{"formula": "beta-SiC", "case": "Nb_{C} center, charge +3, Nb relaxed off the site, like an interstitial beside a vacancy, no free-carrier scattering, 1e20 defects/cm³", "xc": "PBEsol (partly with r2SCAN force constants) + T-matrix and Boltzmann transport", "remark": "the same calculation in r2SCAN missed its lab check on dopants that give free carriers; the defect's scattering is probably a little low; may not be converged in the phonon mesh", "reduction in lattice thermal conductivity at 300 K [%]": 71, "thermal resistivity increment ΔW (300 K) [m K/kW]": 5.1}